Simulation summary

transition-state theory on r2SCAN+rVV10 gives the reaction O-H* + HfCl4 → O-HfCl3* + HCl at a full inhibitor layer of 1,2-ethanedithiol (bound by ethanedithiol + OH* → C2H5S2* + H2O; 3.3 per nm²), less one molecule per cell, on amorphous HfO2 surface bearing 6.7 OH groups per nm² (1.19 nm² periodic slab, gas held at 10 Pa) (remark: not checked against measurements; an unconfirmed saddle; one patch of a glass that a learned potential made; with estimated vibrations) a Arrhenius activation energy of the reaction from the adsorbed state (250 °C) of 0.95 eV, a log10 of the prefactor of the reaction from the adsorbed state in s⁻¹ (250 °C) of 13.1, a log10 of the rate constant of the reaction from the adsorbed state in s⁻¹ (250 °C) of 4.0 and a log10 of the reaction probability per collision (250 °C) of -1.2.
r2SCAN+rVV10 predicts that bis(ethylcyclopentadienyl)ruthenium adsorbed on a full inhibitor layer of trimethoxy(propyl)silane (bound by Si(nPr)(OMe)3 + H* → SiC5H13O2* + CH4O; 1.8 per nm²), less one molecule per cell, on TiN(111) + 1 ML O (next-layer N sites) + 1/3 ML H (on O) (lateral cell area: 1.62 nm²) has a shortest distance from the molecule's Ru to the surface's H of 2.79 Å, a height of the precursor's Ru above the undisturbed layer's top heavy atom of 0.2 Å and a net Bader charge of the adsorbed molecule of 0.05 e.
transition-state theory on r2SCAN+rVV10 gives the reaction Ru(EtCp)2 → C14H17Ru* + H* (by C-H scission; Ru(EtCp)2 = bis(ethylcyclopentadienyl)ruthenium) at a full inhibitor layer of p-toluidine (bound by toluidine → C7H8N* + ½ H2; 1.9 per nm²) on clean Ru(0001) (1.57 nm² periodic slab, gas held at 10 Pa) (remark: not checked against measurements; with estimated vibrations) a Arrhenius activation energy of the reaction from the adsorbed state (250 °C) of 1.30 eV, a log10 of the prefactor of the reaction from the adsorbed state in s⁻¹ (250 °C) of 12.8, a log10 of the rate constant of the reaction from the adsorbed state in s⁻¹ (250 °C) of 0.3, a log10 of the reverse rate constant in s⁻¹ (250 °C) of 8.2 and a log10 of the reaction probability per collision (250 °C) of -10.6.
transition-state theory on optB88-vdW//r2SCAN+rVV10 gives the reaction Hf(NMe2)4 → C8H23HfN4* + H* (by C-H scission; Hf(NMe2)4 = tetrakis(dimethylamido)hafnium) at a full inhibitor layer of tris(dimethylamino)(methyl)silane (bound by SiMe(NMe2)3 → SiC5H15N2* + C2H6N*; 1.3 per nm²) on clean W(110) (1.48 nm² periodic slab, gas held at 10 Pa) (remark: not checked against measurements; a product has no bond to the surface, and might desorb; an unconfirmed saddle; assumes that the H is carried off; the inhibitors move aside, over an unknown barrier; with estimated vibrations) a log10 of the net rate per site in s⁻¹, ignoring competing reactions (150 °C) of -15.7, a log10 of the net rate per site in s⁻¹, ignoring competing reactions (250 °C) of -14.0 and a log10 of the net rate per site in s⁻¹, ignoring competing reactions (350 °C) of -12.8.
optB88-vdW//r2SCAN+rVV10 predicts that (ethylcyclopentadienyl)(pyrrolyl)ruthenium adsorbed on a full inhibitor layer of (dimethylamino)trimethylsilane (bound by SiMe3(NMe2) + H* → SiC3H9* + C2H7N; 2.8 per nm²), less one molecule per cell, on amorphous SiO2 surface bearing 4.1 OH groups per nm² (lateral cell area: 1.45 nm²) (remark: not checked against measurements; one patch of a glass that a learned potential made; the slab has a lower form) has a molecular adsorption energy (negative if bound) of -0.97 eV.